Within r2SCAN, NbAl3 (I4/mmm) (D022 structure, in uniaxial strain normal to (001), lateral lattice held) (remark: not checked against measurements; in r2SCAN an instability sets in before the peak) is found to have an ideal strength under uniaxial strain (first maximum of the true stress) of 32.1 GPa, an engineering strain at the peak of the tensile stress–strain curve of 24 % and an ideal strength σ_max normalised to the longitudinal elastic modulus of 0.110.